Simulation summary

[r²SCAN] B4 Y1(2 2 1) [P4/mbm]: surface energy = 1.98 J/m2